Computed values

Within r²SCAN, orthorhombic magnesium palladium silicide MgPd2Si2 (Fmmm, #69) is found to have a nearest neighbours (Si–Si) of 2.26 Å, a nearest neighbours (Pd–Si) of 2.43 Å and a nearest neighbours (Mg–Si) of 3.03 Å.
Within r2SCAN+U, monoclinic potassium thallium tungsten fluoride KTl2WF6 (P21/c, #14) is found to have a net magnetic moment of 0.30 μB per atom.
Within r²SCAN, tetragonal calcium scandium rhodium arsenide Ca2ScRh4As3 (P-4m2, #115) is found to have an absorption of a small sphere in water (400 to 700 nm) of 15 μm²/μm³ and an absorption of a small sphere in water (700 to 1350 nm) of 7.1 μm²/μm³.
monoclinic rubidium magnesium sulfide Rb2Mg2S3 (C2/m, #12) was studied in r2SCAN+rVV10, where its elastic constant (C46) equals -0.8 GPa.
monoclinic Mn-Pd-Pt compound MnPd3Pt4 (C2/m, #12) was studied in r²SCAN, where its elastic constant (C11) equals 319 GPa, its elastic constant (C12) equals 155 GPa, its elastic constant (C13) equals 152 GPa, its elastic constant (C22) equals 328 GPa, its elastic constant (C23) equals 172 GPa and its elastic constant (C33) equals 349 GPa.
Within r2SCAN+rVV10, trigonal RbKHgZnAs2 (P3m1, #156) is found to have a mean Bader charge (Rb) of 0.76 e, a mean Bader charge (K) of 0.78 e, a mean Bader charge (Hg) of -0.14 e, a mean Bader charge (Zn) of 0.36 e and a mean Bader charge (As) of -0.88 e.
tetragonal Ba-Ca compound Ba3Ca5 (P4mm, #99) was studied in r²SCAN, where its mean Bader charge (Ba) equals 0.53 e and its mean Bader charge (Ca) equals -0.32 e.
Within r²SCAN, tetragonal Ba-Ti-Ir compound BaTiIr (P4/nmm, #129) is found to have a states at the Fermi level of 0.91 per eV per atom.
MnC12N4H8Se2Cl2 (P-1) was studied in r2SCAN+rVV10, where its largest spin moment within a sphere equals 4.28 μB.
Within r²SCAN, Ni3ZrS3 (R-3) is found to have a volume of 14.9 Å³ per atom.
Within HSE06, monoclinic rubidium silver fluoride RbAg2F5 (C2/c, #15) is found to have a computed band gap of 2.54 eV.
Within r²SCAN, orthorhombic Ba-Ca-Ga compound BaCaGa4 (Immm, #71) (remark: metallic, and in good metals electrons carry most of the heat) is found to have a bulk over shear modulus of 1.49, a longitudinal sound speed of 4.25 km/s, a transverse sound speed of 2.53 km/s, a mean sound speed of 2.80 km/s, a Debye temperature of 280 K and a minimum lattice thermal conductivity of 0.59 W/(m K).
tetragonal cerium iridium silicide CeIr2Si (I41/amd, #141) was studied in r²SCAN, where its interband ε2 (0.5 eV) equals 38, its interband ε2 (0.75 eV) equals 38, its interband ε2 (1 eV) equals 28, its interband ε2 (1.25 eV) equals 26, its interband ε2 (1.5 eV) equals 28 and its interband ε2 (2 eV) equals 26.
Within r²SCAN, monoclinic Na3SiS3 (P21/c, #14) is found to have a field gradient Vzz (Si) of -2.95 ×10²¹ V/m² and a field gradient's asymmetry (Si) of 0.15.
Within r²SCAN, monoclinic Ce2C2Cl (C2/c, #15) is found to have a volume of 19.7 Å³ per atom.
Within r²SCAN, monoclinic V-Co-Pt compound V2CoPt2 (C2/m, #12) is found to have a sizes of spin moments (with spin-orbit coupling, V) of 1.10 μB and a sizes of spin moments (with spin-orbit coupling, Co) of 1.66 μB.
orthorhombic Zr-Ti-Ru compound ZrTiRu (Cmcm, #63) was studied in r²SCAN, where its electrons per atom (filled shells, Zr 4d) equals 3.0, its band centre from the Fermi level (filled shells, Zr 4d) equals -2.42 eV, its electrons per atom (filled shells, Ti 3d) equals 2.9, its band centre from the Fermi level (filled shells, Ti 3d) equals -1.49 eV, its electrons per atom (filled shells, Ru 4d) equals 7.4 and its band centre from the Fermi level (filled shells, Ru 4d) equals -2.73 eV.
Within r²SCAN, hexagonal Mg-Ag-Au compound MgAgAu6 (P-6m2, #187) is found to have a plasma frequency of 7.54 eV, a rms Fermi velocity of 11.3 ×10⁵ m/s, a resistivity times mean free path of 10.3 ×10⁻¹⁶ Ω m², a lowest plasma frequency of 7.32 eV, a highest plasma frequency of 7.95 eV and a resistivity times mean free path along best axis of 9.72 ×10⁻¹⁶ Ω m².
Within r2SCAN+rVV10, orthorhombic francium titanium telluride Fr2TiTe3 (Cmcm, #63) is found to have a field gradient Vzz (Fr) of 12.7 ×10²¹ V/m², a field gradient's asymmetry (Fr) of 0.67, a field gradient Vzz (Ti) of -1.32 ×10²¹ V/m², a field gradient's asymmetry (Ti) of 0.70, a quadrupole coupling size (Ti) of 7.88 MHz and a highest NQR line (Ti) of 1.60 MHz.
tetragonal thallium nickel oxide Tl2Ni2O5 (P4/mmm, #123) was studied in r2SCAN+U, where its mean Bader charge (Tl) equals 1.33 e, its mean Bader charge (Ni) equals 1.37 e and its mean Bader charge (O) equals -1.08 e.
monoclinic Ca-Pd-In compound Ca3Pd4In2 (C2/m, #12) was studied in r²SCAN, where its field gradient Vzz (In) equals 19.0 ×10²¹ V/m², its field gradient's asymmetry (In) equals 0.11, its quadrupole coupling size (In) equals 354 MHz and its highest NQR line (In) equals 59.0 MHz.
Within r²SCAN, Y2MgS4 (Pnma) is found to have a mean Bader charge (Y) of 2.08 e, a mean Bader charge (Mg) of 1.68 e and a mean Bader charge (S) of -1.46 e.
Within r2SCAN+rVV10, triclinic C17H14NOP (P-1, #2) is found to have a distance to the next valence band of 0.00 eV.
Within r²SCAN, tetragonal calcium nickel copper germanide Ca2Ni3CuGe4 (P-4m2, #115) is found to have a mean Bader charge (Ca) of 1.40 e, a mean Bader charge (Ni) of -0.45 e, a mean Bader charge (Cu) of -0.19 e and a mean Bader charge (Ge) of -0.32 e.